{"formula": "Mg2Cd2STe3", "sg": "No. 1", "case": "Bi_Te defect (next to 3 Cd and 1 Mg), 1 in 12", "xc": "LDA", "remark": "doubtful", "net magnetic moment of the simulation cell (spin only) [μ_B]": 0.486, "max. atomic spin moment ms [μ_B]": 0.253}
{"formula": "HgZn5Se3Te3", "sg": "No. 8", "case": "I_Te defect (site 2 of 3), 1 in 9", "xc": "HSE06", "remark": "doubtful", "substitution energy E_sub [eV]": 1.25}
{"formula": "Ti8C4N3O", "sg": "No. 166", "xc": "r2SCAN", "unit cell dimension a [Å]": 6.047, "lattice constant c [Å]": 14.91}
{"formula": "ordered PbSe0.8Te0.2(110) surface", "sg": "No. 139", "case": "12.4 Å film", "xc": "r2SCAN", "electron affinity (EA) [eV]": 3.38}
{"formula": "K3In2Br5", "sg": "I4/mmm", "xc": "AM05", "theoretical width of the largest electronic gap close to EF [eV]": 1.897, "theoretical E_gap (HOMO-LUMO) [eV]": 1.897}
{"formula": "Be12Nb", "sg": "No. 139", "case": "Vac_Be^0 defect (12-fold site), 52-atom cell, Nb-rich", "xc": "r2SCAN", "E_form [eV]": 1.55}
{"formula": "Pd5Au2Zn2", "sg": "No. 12", "xc": "PBEsol", "remark": "without LO-TO splitting", "ω_max(Γ) [cm^-1]": 216}
{"formula": "Ti6MoCu", "sg": "No. 139", "xc": "PBEsol", "density of states N(E) averaged over approximately EF ± 0.4 eV [states/eV per atom]": 1.241}
{"formula": "TlCrOsO6", "sg": "No. 149", "xc": "PET-OMat-S (machine-learned potential)", "single-crystal elastic constant C44 [GPa]": 14.58, "νH": 0.238, "aggregate compressional wave velocity VP [km/s]": 3.143, "aggregate shear-wave velocity VS [km/s]": 1.843, "elastic-constant Debye temperature TD [K]": 246.8}
{"formula": "CdHg4Zn3Te8", "sg": "No. 35", "case": "Hg_i^0 defect, 32-atom cell, from the pure elements", "xc": "MACE-MPA-0 (machine-learned potential)", "E_form [eV]": 1.57}
{"formula": "Ti2GaC", "sg": "No. 160", "case": "Si_C defect, 1 in 7", "xc": "optPBE-vdW", "density of states N(E) averaged over approximately EF ± 0.4 eV [states/eV per atom]": 0.473}
{"formula": "Fe2Al(110) surface", "sg": "No. 141", "case": "3.8 Å film", "xc": "HISS", "theoretical E_gap [eV]": 0.00}
{"formula": "In2GaBSb4", "sg": "Pmm2", "case": "neutral Ga vacancy, 32-atom cell, from the pure elements", "xc": "HSE06", "remark": "doubtful: it includes the strain energy of another functional's geometry", "E_form [eV]": 2.40}
{"formula": "CaCuAs(11-20) surface", "sg": "No. 187", "case": "6.1 Å film", "xc": "PBEsol", "work function Φ [eV]": 3.76}
{"formula": "CaRh2P2", "sg": "No. 139", "case": "Au_Rh defect, 1 in 10", "xc": "BEEF-vdW", "density of states N(E) averaged over approximately EF ± 0.4 eV [states/eV per atom]": 0.506}
{"formula": "Nb4Ru5Zn", "sg": "No. 123", "xc": "HSE06", "theoretical E_gap [eV]": 0.00}
{"formula": "BeHg4Te5", "sg": "I-4", "xc": "SevenNet-l3i5 (machine-learned potential)", "bulk modulus [GPa]": 38}
{"formula": "chalcopyrite cadmium germanium arsenide", "sg": "No. 122", "case": "In_Ge defect, 1 in 8", "xc": "MACE-MPA-0+D3(BJ) (machine-learned potential)", "substitution energy E_sub [eV]": -0.01}
{"formula": "Hg2SiGeO6", "sg": "R-3", "xc": "PBEsol", "volume [Å³/atom]": 10.2}
{"formula": "La5YAg4", "sg": "No. 123", "xc": "MS0", "density of states N(E) averaged over approximately EF ± 0.2 eV [states/eV per atom]": 0.951}
{"formula": "germanium monoxide", "case": "Al_Ge defect in a sheet, 6.25% Al", "xc": "PBEsol", "remark": "doubtful", "ionization energy [eV]": 4.22}
{"formula": "Ni5As2", "sg": "No. 15", "case": "Vac_Ni^0 defect (11-fold site), 28-atom cell, Ni-rich", "xc": "SevenNet-l3i5 (machine-learned potential)", "E_form [eV]": 0.13}
{"formula": "InGeTe", "sg": "No. 166", "case": "isolated sheet, 2 layers", "xc": "r2SCAN+D3(BJ)", "cleavage energy Ecl [J m-2]": 0.27}
{"formula": "Mo2IrRh5", "sg": "No. 38", "case": "Rh_Ir^0 defect, 32-atom cell, from the pure elements", "xc": "r2SCAN", "E_form [eV]": 0.17}